Simulation summary

| Compound | Symmetry | Functional | Result |
|---|---|---|---|
| Fe(OH)Br | C2/m | r²SCAN+U+rVV10 | electrons per atom (filled shells, Br 4p) 5.6; band centre from the valence band top (filled shells, Br 4p) -2.45 eV |
| K2Pr2IrO7 | R-3c | r²SCAN | electrons per atom (filled shells, K 3p) 6.0; band centre from the valence band top (filled shells, K 3p) -12.18 eV; electrons per atom (filled shells, Pr 5d) 1.2; band centre from the valence band top (filled shells, Pr 5d) -2.27 eV; electrons per atom (filled shells, Ir 5d) 6.0; band centre from the valence band top (filled shells, Ir 5d) -4.90 eV |
| Ti3Ni2Ga4 | C2/m | r²SCAN | electrons per atom (filled shells, Ga 4p) 2.5; band centre from the Fermi level (filled shells, Ga 4p) -3.45 eV |
| Ti2FeIr2CuIn2 | P-4m2 | r²SCAN | electrons per atom (filled shells, Ti 3d) 2.8; band centre from the Fermi level (filled shells, Ti 3d) -2.19 eV; electrons per atom (filled shells, Fe 3d) 6.8; band centre from the Fermi level (filled shells, Fe 3d) -2.30 eV; electrons per atom (filled shells, Ir 5d) 8.1; band centre from the Fermi level (filled shells, Ir 5d) -3.01 eV |
| K3TbGe3O8(OH)2 | Pnma | r²SCAN | electrons per atom (filled shells, Ge 4p) 1.0; band centre from the valence band top (filled shells, Ge 4p) -3.37 eV; electrons per atom (filled shells, O 2p) 5.0; band centre from the valence band top (filled shells, O 2p) -1.71 eV; electrons per atom (filled shells, H 1s) 0.3; band centre from the valence band top (filled shells, H 1s) -5.61 eV |
| LaRh(BO3)2 | R-3 | r²SCAN | electrons per atom (filled shells, La 5d) 1.0; band centre from the valence band top (filled shells, La 5d) -4.51 eV; electrons per atom (filled shells, La 4f) 0.2; band centre from the valence band top (filled shells, La 4f) -3.18 eV; electrons per atom (filled shells, Rh 4d) 7.3; band centre from the valence band top (filled shells, Rh 4d) -1.87 eV |
| Pd13S3 | Fd-3m | r²SCAN | electrons per atom (filled shells, Pd 4d) 9.3; band centre from the Fermi level (filled shells, Pd 4d) -2.62 eV; electrons per atom (filled shells, S 3p) 4.2; band centre from the Fermi level (filled shells, S 3p) -6.03 eV |
| Sc2Cr2C3 | C2/m | r²SCAN | electrons per atom (filled shells, Sc 3d) 1.8; electrons per atom (filled shells, Cr 3d) 5.0; band centre from the Fermi level (filled shells, Cr 3d) -2.84 eV; electrons per atom (filled shells, C 2p) 3.3; band centre from the Fermi level (filled shells, C 2p) -3.74 eV |